{"formula": "TlFe2AuBr8", "sg": "P-1", "xc": "r2SCAN+U+rVV10 shifted to the HSE06 gap", "refractive index at 589 nm (at 37° from a)": 2.15, "refractive index at 589 nm (at 43° from c)": 2.26, "refractive index at 589 nm (at 54° from b)": 2.38}
{"formula": "Tl2YGaI6", "sg": "R3", "xc": "r2SCAN+rVV10", "volume [Å³ per atom]": 42}
{"formula": "face-centered cubic elemental ruthenium", "xc": "r²SCAN", "reflectance (450 nm) [%]": 77, "reflectance (550 nm) [%]": 74, "reflectance (633 nm) [%]": 73, "reflectance (650 nm) [%]": 74}
{"formula": "CuHg2AlS4", "sg": "I-4", "xc": "r²SCAN", "bulk modulus [GPa]": 71}
{"formula": "rock-salt YbS", "sg": "Fm-3m", "xc": "r²SCAN", "mean Bader basin volume (Yb) [Å³]": 15.5, "mean Bader basin volume (S) [Å³]": 27.4}
{"formula": "CaZnOS (calcium zinc oxysulfide)", "sg": "Pnma, No. 62", "xc": "r²SCAN", "volume [Å³ per atom]": 18}
{"formula": "ZrLa3K3Se8", "sg": "R-3m, No. 166", "xc": "r2SCAN+rVV10", "nearest neighbours (Zr–Se) [Å]": 2.74, "nearest neighbours (La–Se) [Å]": 2.99, "nearest neighbours (K–Se) [Å]": 3.29}
{"formula": "CoMn3Ti2", "sg": "R-3m, No. 166", "xc": "r²SCAN", "computed band gap [eV]": 0.0}
{"formula": "CaAl3", "sg": "R-3m", "xc": "r²SCAN", "interband ε2 (0.5 eV)": 118, "interband ε2 (0.75 eV)": 92, "interband ε2 (1 eV)": 53, "interband ε2 (1.25 eV)": 43, "interband ε2 (1.5 eV)": 32, "interband ε2 (2 eV)": 24}
{"formula": "Bi2Pt2Pd", "sg": "R-3m, No. 166", "xc": "r²SCAN", "elastic constant (C11) [GPa]": 152, "elastic constant (C12) [GPa]": 115, "elastic constant (C13) [GPa]": 94.4, "elastic constant (C33) [GPa]": 166, "elastic constant (C44) [GPa]": 42.8, "elastic constant (C14) [GPa]": 9.9}
{"formula": "Sn2TeAt2", "sg": "R-3m, No. 166", "xc": "r2SCAN+rVV10 shifted to the HSE06 gap", "refractive index at 589 nm (across c)": 5.85, "refractive index at 589 nm (along c)": 4.66}
{"formula": "Ba4Sb2N", "sg": "I4/mmm, No. 139", "xc": "r2SCAN+rVV10", "states at Fermi level with spin-orbit coupling [per eV per atom]": 0.37}
{"formula": "europium orthochromite (CrEuO3)", "xc": "r2SCAN+U", "plasma frequency [eV]": 0.48, "rms Fermi velocity [×10⁵ m/s]": 0.55, "resistivity times mean free path [×10⁻¹⁶ Ω m²]": 135, "lowest plasma frequency [eV]": 0.38, "highest plasma frequency [eV]": 0.56, "resistivity times mean free path along best axis [×10⁻¹⁶ Ω m²]": 115}
{"formula": "NiCuZn2", "sg": "P4/mmm", "xc": "r²SCAN", "plasma frequency [eV]": 7.39, "rms Fermi velocity [×10⁵ m/s]": 7.95, "resistivity times mean free path [×10⁻¹⁶ Ω m²]": 8.23, "lowest plasma frequency [eV]": 6.60, "highest plasma frequency [eV]": 8.75, "resistivity times mean free path along best axis [×10⁻¹⁶ Ω m²]": 6.64}
{"formula": "Ag2TlNaTe2", "sg": "P-3m1, No. 164", "xc": "r2SCAN with spin–orbit coupling", "valence spin splitting [meV]": 0.00, "valence spin splitting coefficient α [eV Å]": 0.00, "conduction spin splitting [meV]": 0.00, "conduction spin splitting coefficient α [eV Å]": 0.00}
{"formula": "AuPt9V2", "sg": "P4/mmm, No. 123", "xc": "r²SCAN", "states at the Fermi level per eV per atom of its element (V 3d)": 1.28, "states at the Fermi level per eV per atom of its element (Pt 5d)": 0.83, "states at the Fermi level per eV per atom of its element (Au 5d)": 0.29}
{"formula": "Pu5Pt3", "sg": "P63/mcm", "xc": "r²SCAN", "net magnetic moment [μB per atom]": 0.0}
{"formula": "RhNi2Mg3", "sg": "P-3m1, No. 164", "xc": "r²SCAN", "mean Bader charge (Mg) [e]": 1.57, "mean Bader charge (Ni) [e]": -1.33, "mean Bader charge (Rh) [e]": -2.04}
{"formula": "MgEuGe", "sg": "Pnma, No. 62", "xc": "r²SCAN", "site moments (Eu) [μB]": 6.84, "site moments (Ge) [μB]": -0.10}
{"formula": "SnSb2F8", "sg": "C2/m, No. 12", "xc": "r2SCAN+rVV10", "volume [Å³ per atom]": 16}
{"formula": "Al2ZnLa3", "sg": "P4/mmm, No. 123", "xc": "r²SCAN", "interband ε2 (0.5 eV)": 35, "interband ε2 (0.75 eV)": 22, "interband ε2 (1 eV)": 33, "interband ε2 (1.25 eV)": 41, "interband ε2 (1.5 eV)": 37, "interband ε2 (2 eV)": 23}
{"formula": "MgAg2Au2Ga", "sg": "Pmc21", "xc": "r²SCAN", "mean interband ε2 from 800 to 2500 nm": 52}
{"formula": "La4Sb2PTe", "sg": "P2/m, No. 10", "xc": "r2SCAN+rVV10", "states at the Fermi level per eV per atom of its element (La 5d)": 0.41, "states at the Fermi level per eV per atom of its element (La 4f)": 0.063, "states at the Fermi level per eV per atom of its element (Sb 5s)": 0.001, "states at the Fermi level per eV per atom of its element (Sb 5p)": 0.080, "states at the Fermi level per eV per atom of its element (P 3p)": 0.060, "states at the Fermi level per eV per atom of its element (Te 5s)": 0.002}
{"formula": "Zr2VGa2", "sg": "P4/mbm", "xc": "r²SCAN", "electrons per atom (filled shells, Ga 4p)": 2.5, "band centre from the Fermi level (filled shells, Ga 4p) [eV]": -2.44}